First-principles data

Q: What does DFT (r2SCAN) give for cubic PdPt₆Cu (Fm3̄m)?
A: The average QTAIM charge of Pd is 0.19 e, the average QTAIM charge of Pt is -0.11 e and the average QTAIM charge of Cu is 0.50 e.

Task: estimate the r²SCAN+rVV10 result for Tl2CeGeSe4 (P2/m).
Answer: hole eff. mass (6° from [101]) 0.41 m₀, b-axis hole mass m_h,b 0.44 m₀ and [101̄] hole mass 3.4 m₀